PBEsol on HSE06 geometries predicts that a scandium–hafnium defect pair (Sc_Al–Hf_Al) in wurtzite aluminum nitride (charge 0, spin 1/2, about C1 symmetry, nucleus: Al with 4 N at 1.86 to 1.92 Å, 3.05 Å from the atom with the most spin) has an aluminum-27 nuclear quadrupole coupling eQV_zz/h of 3.29 MHz and a Voronoi atomic spin population ρ of 0.083 electrons. r2SCAN on HSE06 geometries gives a vacancy–nitrogen defect pair (Vac_Al–N_O) in theta-alumina (charge 0, spin 1, on the Al site with 4 O at a mean 1.77 Å and the O site with 3 Al at a mean 1.83 Å, about Cs symmetry, nucleus: Al with 4 O at 1.76 to 1.84 Å and 1 N at 2.30 Å, 2.3 Å from the atom with the most spin, mean of 2 alike) an aluminum-27 nuclear quadrupole coupling eQV_zz/h of 6.34 MHz and a Voronoi atomic spin population ρ of 0.011 electrons. HSE06 gives a sodium–aluminum defect pair (Na_i–Al_Si) in low quartz (silica) (charge +1, spin 1/2, about C1 symmetry, nucleus: Al with 4 O at 1.68 to 1.81 Å, part of the defect, 1.81 Å from the atom with the most spin) (remark: HSE06, which gave the structure, may spread the hole too far) an aluminum-27 nuclear quadrupole coupling eQV_zz/h of 13.0 MHz, an EFG asymmetry (Vxx − Vyy)/Vzz of 0.77, a Voronoi atomic spin population ρ of -0.013 electrons, a s contribution to the site's PAW-sphere spin magnetisation of -0.003 electrons, a net p-electron spin within the atom's projector augmented-wave sphere of -0.007 electrons and a d contribution to the site's PAW-sphere spin magnetisation of -0.003 electrons.